Calculated properties

At the level of a mean-field microkinetic model on RPBE//rev-vdW-DF2 (worse than guessing on published processes), thermal ALD of WSi2 on Si-terminated tetragonal WSi2(112) from WF6, then SiH4, then H2 (doses: 10 Pa for 2 s then 100 Pa for 10 s then 100 Pa for 10 s, with 5 s purges) (remark: this model missed its lab check; some by-products' volatility is assumed; saturation is unsure, as dense layers rebuild the surface; no growth of WSi2; that may be false, as this functional puts deposition too far uphill) shows a net growth per cycle of silicon at a deposition temperature of 100 °C of 0.00 atoms/nm², a net growth per cycle of tungsten at a deposition temperature of 100 °C of 0.00 atoms/nm², a net growth per cycle of silicon at a deposition temperature of 200 °C of -0.012 atoms/nm² and a net growth per cycle of tungsten at a deposition temperature of 200 °C of 0.00 atoms/nm². According to a mean-field microkinetic model on r2SCAN+rVV10//rev-vdW-DF2 (worse than guessing on published processes), thermal ALD of ZrSi2 onto the Si-terminated ZrSi2(021) substrate (c < a < b axis convention) from ZrBr4, then Si3H8 (doses: 10 Pa for 2 s then 100 Pa for 10 s, with 5 s purges) (remark: this model missed its lab check; some by-products' volatility is assumed; no growth of ZrSi2; that may be false, as this functional puts deposition too far uphill) has a net growth per cycle of silicon at a deposition temperature of 100 °C of 0.00 atoms/nm², a net growth per cycle of zirconium at a deposition temperature of 100 °C of 0.00 atoms/nm², a net growth per cycle of silicon at a deposition temperature of 200 °C of 0.0050 atoms/nm², a net growth per cycle of zirconium at a deposition temperature of 200 °C of 0.00 atoms/nm², a net growth per cycle of silicon at a deposition temperature of 300 °C of 0.0061 atoms/nm² and a net growth per cycle of zirconium at a deposition temperature of 300 °C of 0.00 atoms/nm². According to a mean-field microkinetic model on optB88-vdW//rev-vdW-DF2 (worse than guessing on published processes), thermal ALD of Ti5Si3 on Si/Ti-terminated Ti5Si3(0001) from Ti(CH3)2Cp2, then SiH3Cl (doses: 10 Pa for 2 s then 100 Pa for 10 s, with 5 s purges) (remark: this model missed its lab check; the model has no sink for the precursor's carbon, so any that stays limits growth; no growth of Ti5Si3; that may be false, as this functional puts deposition too far uphill) has a net growth per cycle of silicon at a deposition temperature of 200 °C of -0.018 atoms/nm² and a net growth per cycle of titanium at a deposition temperature of 200 °C of -0.031 atoms/nm². According to a mean-field microkinetic model on optB88-vdW//rev-vdW-DF2 (worse than guessing on published processes), a three-step thermal ALD process for TiSi2 with a TiI4 dose, a Si2Cl6 dose and a H2 dose, in that order, on Si/Ti-terminated C54-TiSi2(131) (cell axes a < b < c) (doses: 10 Pa for 2 s then 100 Pa for 10 s then 100 Pa for 10 s, with 5 s purges) (remark: this model missed its lab check; no growth of TiSi2; that may be false, as this functional puts deposition too far uphill; not yet steady) has a net growth per cycle of silicon at a deposition temperature of 400 °C of -0.14 atoms/nm² and a net growth per cycle of titanium at a deposition temperature of 400 °C of -0.069 atoms/nm².